Ni₂ZnGe (Fm3̄m, #225) (cell and coordinates from the r²SCAN meta-GGA) was studied in HSE06 + Boltzmann transport with a constant mean free path (remark: the same calculation in r2SCAN missed its lab check), where its ordinary weak-field Hall coefficient at 295 K (negative if electron-like) equals 0.513 ×10⁻¹⁰ m³/C.

Within HSE06 + Boltzmann transport with a constant mean free path, In₅Bi₃ (I4/mcm, #140) (cell and coordinates from the r²SCAN meta-GGA) (remark: the same calculation in r2SCAN missed its lab check; without dispersion, so weakly bound layers or chains may lie too far apart; a component's sign depends on the scattering that is assumed; may not be converged) is found to have an ordinary weak-field Hall coefficient at 295 K (negative if electron-like) (field along a) of -4.04 ×10⁻¹⁰ m³/C, an ordinary weak-field Hall coefficient at 295 K (negative if electron-like) (field along c) of -1.03 ×10⁻¹⁰ m³/C and an ordinary weak-field Hall coefficient at 295 K (negative if electron-like) (averaged over directions) of -3.04 ×10⁻¹⁰ m³/C.

NiAsSe (P2₁3, #198) (cell and coordinates from the r²SCAN meta-GGA) was studied in LAK + Boltzmann transport with a constant mean free path (remark: the same calculation in r2SCAN missed its lab check; the mean Hall coefficient's sign depends on the scattering that is assumed), where its ordinary weak-field Hall coefficient at 295 K (negative if electron-like) equals 1.03 ×10⁻¹⁰ m³/C.

NbS₃-HP (relaxed using the r2SCAN functional, b the shortest axis and c the longest) was studied in r2SCAN + spin-orbit coupling + Boltzmann transport with a constant mean free path (remark: the same calculation in r2SCAN missed its lab check; without dispersion, so weakly bound layers or chains may lie too far apart; a component's sign depends on the scattering that is assumed; so anisotropic that a polycrystal's value can lie far from the mean; numerically unsure, as it hardly conducts in one direction), where its ordinary weak-field Hall coefficient at 295 K (negative if electron-like) (averaged over directions) equals -24.8 ×10⁻¹⁰ m³/C.

Within HSE06 + Boltzmann transport with a constant relaxation time, delta-TaN (Fm3̄m, #225) (cell and coordinates from the r²SCAN meta-GGA) (remark: the same calculation in r2SCAN missed its lab check on Hall coefficients for a constant mean free path; the lattice has imaginary phonons at 295 K in one or more functionals) is found to have an ordinary weak-field Hall coefficient at 295 K (negative if electron-like) of -0.558 ×10⁻¹⁰ m³/C.

Within PBEsol + Boltzmann transport with a constant relaxation time, ZrCuSiAs (P4/nmm, #129) (cell and coordinates from the r²SCAN meta-GGA) (remark: the same calculation in r2SCAN missed its lab check on Hall coefficients for a constant mean free path; a component's sign depends on the scattering that is assumed; so anisotropic that a polycrystal's value can lie far from the mean) is found to have an ordinary weak-field Hall coefficient at 295 K (negative if electron-like) (field along a) of -5.90 ×10⁻¹⁰ m³/C, an ordinary weak-field Hall coefficient at 295 K (negative if electron-like) (field along c) of 3.77 ×10⁻¹⁰ m³/C and an ordinary weak-field Hall coefficient at 295 K (negative if electron-like) (averaged over directions) of -2.67 ×10⁻¹⁰ m³/C.

Within r2SCAN + Boltzmann transport with electron-phonon scattering, MgCuSn (F-43m) (remark: this method missed its lab check on Hall coefficients for a constant mean free path) is found to have an ordinary weak-field Hall coefficient at 295 K (negative if electron-like) of 2.02 ×10⁻¹⁰ m³/C and a phonon-limited Hall mobility at 295 K of 35 cm²/(V s).

Within r2SCAN + spin-orbit coupling + Boltzmann transport with a constant mean free path, Lu₂Zn₁₇ (R3̄m, #166) (cell and coordinates from the r²SCAN meta-GGA) (remark: the same calculation in r2SCAN missed its lab check; the mean Hall coefficient's sign depends on the scattering that is assumed) is found to have an ordinary weak-field Hall coefficient at 295 K (negative if electron-like) (field along a) of 1.12 ×10⁻¹⁰ m³/C, an ordinary weak-field Hall coefficient at 295 K (negative if electron-like) (field along c) of 3.20 ×10⁻¹⁰ m³/C and an ordinary weak-field Hall coefficient at 295 K (negative if electron-like) (averaged over directions) of 1.82 ×10⁻¹⁰ m³/C.

Ni2In-type Zr₂Al (cell and coordinates from the r²SCAN meta-GGA) was studied in r2SCAN + Boltzmann transport with a constant relaxation time (remark: this method missed its lab check on Hall coefficients for a constant mean free path; a component's sign depends on the scattering that is assumed), where its ordinary weak-field Hall coefficient at 295 K (negative if electron-like) (field along a) equals 0.087 ×10⁻¹⁰ m³/C, its ordinary weak-field Hall coefficient at 295 K (negative if electron-like) (field along c) equals 4.16 ×10⁻¹⁰ m³/C and its ordinary weak-field Hall coefficient at 295 K (negative if electron-like) (averaged over directions) equals 1.45 ×10⁻¹⁰ m³/C.

Within r2SCAN + Boltzmann transport with a constant relaxation time, NbPS (Immm) (r2SCAN structure, axes a < b < c) (remark: this method missed its lab check on Hall coefficients for a constant mean free path; so anisotropic that a polycrystal's value can lie far from the mean) is found to have an ordinary weak-field Hall coefficient at 295 K (negative if electron-like) (field along a) of 0.882 ×10⁻¹⁰ m³/C, an ordinary weak-field Hall coefficient at 295 K (negative if electron-like) (field along b) of -7.89 ×10⁻¹⁰ m³/C, an ordinary weak-field Hall coefficient at 295 K (negative if electron-like) (field along c) of -3.50 ×10⁻¹⁰ m³/C and an ordinary weak-field Hall coefficient at 295 K (negative if electron-like) (averaged over directions) of -3.50 ×10⁻¹⁰ m³/C.

Within r2SCAN + spin-orbit coupling + Boltzmann transport with a constant mean free path, CsCl-type ScIr (cell and coordinates from the r²SCAN meta-GGA) (remark: the same calculation in r2SCAN missed its lab check) is found to have an ordinary weak-field Hall coefficient at 295 K (negative if electron-like) of 6.49 ×10⁻¹⁰ m³/C.

Within r2SCAN + Boltzmann transport with a constant relaxation time, Y₂BiO₂ (I4/mmm, #139) (cell and coordinates from the r²SCAN meta-GGA) (remark: this method missed its lab check on Hall coefficients for a constant mean free path; may not be converged; so anisotropic that a polycrystal's value can lie far from the mean; numerically unsure, as it hardly conducts in one direction) is found to have an ordinary weak-field Hall coefficient at 295 K (negative if electron-like) (field along a) of -0.355 ×10⁻¹⁰ m³/C, an ordinary weak-field Hall coefficient at 295 K (negative if electron-like) (field along c) of 0.486 ×10⁻¹⁰ m³/C and an ordinary weak-field Hall coefficient at 295 K (negative if electron-like) (averaged over directions) of -0.075 ×10⁻¹⁰ m³/C.

Li₂AuGa (F4̄3m, #216) was studied in r2SCAN + Boltzmann transport with electron-phonon scattering (remark: this method missed its lab check on Hall coefficients for a constant mean free path), where its ordinary weak-field Hall coefficient at 295 K (negative if electron-like) equals 1.15 ×10⁻¹⁰ m³/C and its phonon-limited Hall mobility at 295 K equals 13 cm²/(V s).

Lu6MoSb2 (P-62m) (r2SCAN structure) was studied in PBEsol + Boltzmann transport with a constant relaxation time (remark: the same calculation in r2SCAN missed its lab check on Hall coefficients for a constant mean free path; without dispersion, so weakly bound layers or chains may lie too far apart; a component's sign depends on the scattering that is assumed; so anisotropic that a polycrystal's value can lie far from the mean), where its ordinary weak-field Hall coefficient at 295 K (negative if electron-like) (field along a) equals -71.4 ×10⁻¹⁰ m³/C, its ordinary weak-field Hall coefficient at 295 K (negative if electron-like) (field along c) equals -0.057 ×10⁻¹⁰ m³/C and its ordinary weak-field Hall coefficient at 295 K (negative if electron-like) (averaged over directions) equals -47.6 ×10⁻¹⁰ m³/C.

SrCo2Al9 (P6/mmm) (r2SCAN structure) was studied in LAK + Boltzmann transport with a constant relaxation time (remark: the same calculation in r2SCAN missed its lab check on Hall coefficients for a constant mean free path), where its ordinary weak-field Hall coefficient at 295 K (negative if electron-like) (field along a) equals 11.4 ×10⁻¹⁰ m³/C, its ordinary weak-field Hall coefficient at 295 K (negative if electron-like) (field along c) equals 11.0 ×10⁻¹⁰ m³/C and its ordinary weak-field Hall coefficient at 295 K (negative if electron-like) (averaged over directions) equals 11.3 ×10⁻¹⁰ m³/C.

La₂CCl (R3̄m, #166) (cell and coordinates from the r²SCAN meta-GGA) was studied in r2SCAN + Boltzmann transport with a constant mean free path (remark: this method missed its lab check; so anisotropic that a polycrystal's value can lie far from the mean), where its ordinary weak-field Hall coefficient at 295 K (negative if electron-like) (field along a) equals -2.93 ×10⁻¹⁰ m³/C, its ordinary weak-field Hall coefficient at 295 K (negative if electron-like) (field along c) equals -4.84 ×10⁻¹⁰ m³/C and its ordinary weak-field Hall coefficient at 295 K (negative if electron-like) (averaged over directions) equals -3.57 ×10⁻¹⁰ m³/C.

Within r2SCAN + Boltzmann transport with a constant relaxation time, CaZn₂Al₂ (I4/mmm, #139) (cell and coordinates from the r²SCAN meta-GGA) (remark: this method missed its lab check on Hall coefficients for a constant mean free path) is found to have an ordinary weak-field Hall coefficient at 295 K (negative if electron-like) (field along a) of 0.977 ×10⁻¹⁰ m³/C, an ordinary weak-field Hall coefficient at 295 K (negative if electron-like) (field along c) of 0.352 ×10⁻¹⁰ m³/C and an ordinary weak-field Hall coefficient at 295 K (negative if electron-like) (averaged over directions) of 0.768 ×10⁻¹⁰ m³/C.

Within r2SCAN + Boltzmann transport with a constant mean free path, beta-LiAl (cell and coordinates from the r²SCAN meta-GGA) (remark: this method missed its lab check; the mean Hall coefficient's sign depends on the scattering that is assumed; the bands' parts of the mean Hall coefficient nearly cancel, so unequal scattering could change even its sign) is found to have an ordinary weak-field Hall coefficient at 295 K (negative if electron-like) of -1.50 ×10⁻¹⁰ m³/C.

Within PBEsol + Boltzmann transport with a constant relaxation time, Al2CuMg (Cmcm) (r2SCAN structure, axes a < c < b) (remark: the same calculation in r2SCAN missed its lab check on Hall coefficients for a constant mean free path) is found to have an ordinary weak-field Hall coefficient at 295 K (negative if electron-like) (field along a) of 1.10 ×10⁻¹⁰ m³/C, an ordinary weak-field Hall coefficient at 295 K (negative if electron-like) (field along b) of 1.70 ×10⁻¹⁰ m³/C, an ordinary weak-field Hall coefficient at 295 K (negative if electron-like) (field along c) of 2.23 ×10⁻¹⁰ m³/C and an ordinary weak-field Hall coefficient at 295 K (negative if electron-like) (averaged over directions) of 1.68 ×10⁻¹⁰ m³/C.

Within HSE06 + Boltzmann transport with a constant mean free path, BaIr2P2 (I4/mmm) (r2SCAN structure) (remark: the same calculation in r2SCAN missed its lab check; a component's sign depends on the scattering that is assumed) is found to have an ordinary weak-field Hall coefficient at 295 K (negative if electron-like) (field along a) of -0.179 ×10⁻¹⁰ m³/C, an ordinary weak-field Hall coefficient at 295 K (negative if electron-like) (field along c) of 0.091 ×10⁻¹⁰ m³/C and an ordinary weak-field Hall coefficient at 295 K (negative if electron-like) (averaged over directions) of -0.089 ×10⁻¹⁰ m³/C.

Within LAK + Boltzmann transport with a constant mean free path, ThCr2Si2-type ScCo₂Si₂ (cell and coordinates from the r²SCAN meta-GGA) (remark: the same calculation in r2SCAN missed its lab check; a component's sign depends on the scattering that is assumed) is found to have an ordinary weak-field Hall coefficient at 295 K (negative if electron-like) (field along a) of 3.69 ×10⁻¹⁰ m³/C, an ordinary weak-field Hall coefficient at 295 K (negative if electron-like) (field along c) of -0.445 ×10⁻¹⁰ m³/C and an ordinary weak-field Hall coefficient at 295 K (negative if electron-like) (averaged over directions) of 2.31 ×10⁻¹⁰ m³/C.

LaPdSn (Pnma, #62) (relaxed using the r2SCAN functional, b the shortest axis and c the longest) was studied in LAK + Boltzmann transport with a constant mean free path (remark: the same calculation in r2SCAN missed its lab check), where its ordinary weak-field Hall coefficient at 295 K (negative if electron-like) (field along a) equals 5.47 ×10⁻¹⁰ m³/C, its ordinary weak-field Hall coefficient at 295 K (negative if electron-like) (field along b) equals -4.27 ×10⁻¹⁰ m³/C, its ordinary weak-field Hall coefficient at 295 K (negative if electron-like) (field along c) equals 4.38 ×10⁻¹⁰ m³/C and its ordinary weak-field Hall coefficient at 295 K (negative if electron-like) (averaged over directions) equals 1.86 ×10⁻¹⁰ m³/C.

SrAu₂Al₂ (P4/nmm, #129) (cell and coordinates from the r²SCAN meta-GGA) was studied in HSE06 + Boltzmann transport with a constant mean free path (remark: the same calculation in r2SCAN missed its lab check; the mean Hall coefficient's sign depends on the scattering that is assumed; so anisotropic that a polycrystal's value can lie far from the mean), where its ordinary weak-field Hall coefficient at 295 K (negative if electron-like) (field along a) equals -0.311 ×10⁻¹⁰ m³/C, its ordinary weak-field Hall coefficient at 295 K (negative if electron-like) (field along c) equals 1.01 ×10⁻¹⁰ m³/C and its ordinary weak-field Hall coefficient at 295 K (negative if electron-like) (averaged over directions) equals 0.129 ×10⁻¹⁰ m³/C.

SrPt₂As₂ (P2₁/c, #14) (r2SCAN-relaxed structure, b < c < a) was studied in PBEsol + Boltzmann transport with a constant relaxation time (remark: the same calculation in r2SCAN missed its lab check on Hall coefficients for a constant mean free path; a component's sign depends on the scattering that is assumed; so anisotropic that a polycrystal's value can lie far from the mean), where its ordinary weak-field Hall coefficient at 295 K (negative if electron-like) (averaged over directions) equals 3.45 ×10⁻¹⁰ m³/C.